Computed values

Calculations on C in place of Si at the coincidence-lattice heterointerface of C54 TiSi2(001) and body-centred cubic Ta(110) (one solute atom per 1.18 nm², matched at 6:15 surface cells, rotated by 10.7°, Ta strained by 1.6% and 0.2%, with a the shortest axis and c the longest) with DFT (r2SCAN) (remark: not checked against measurements; an idealized interface, with no sites tried inside the Ta; a lower, rearranged form isn't counted; the conductor would break within itself first) yield a free-surface segregation energy from its most stable form, off the lattice sites beside an empty Si site, in bulk TiSi2 (negative if bound) (solute on the Ta fracture surface) of -3.83 eV.